DFT results

When LaCu$_2$BiO$_2$Se$_2$ (space group P4mm) is calculated with r2SCAN, the calculated band gap is 0.44 eV.

We ran rev-vdW-DF2 on Ba2HfO4 (space group I4/mmm) and found that its calculated band gap is 3.38 eV.

When Al$_3$P$_2$Sb (space group Cm) is calculated with r2SCAN, the calculated band gap is 0.90 eV.

Experimentally, ZnSe (F-43m) has a band gap of 2.69 eV (bulk, UV-Vis absorption). We ran DSH+SOC on ZnSe (space group R3m) and found that its calculated band gap is 2.84 eV.

When the iridium aluminum germanide Ir$_2$Al$_2$Ge (space group P-3m1) is calculated with LDA, the calculated band gap is 0.00 eV.

When Cd$_3$ZnSe$_3$Te (space group Cm) is calculated with DD-RSH-CAM, the calculated band gap is 1.73 eV.

As measured, WSe2 (P63/mmc) has a band gap of 1.2 eV (indirect). When 2H-WSe$_2$ is calculated with r2SCAN+rVV10, the calculated band gap is 1.12 eV.

Experimentally, unstrained CuGaSe2 (chalcopyrite, I-42d) has a band gap of 1.73 eV (low temperature). When the copper gallium selenide CuGaSe$_2$ (space group P3m1) (in the CuInSe$_2$ lattice) is calculated with HSE06, the calculated band gap is 0.00 eV.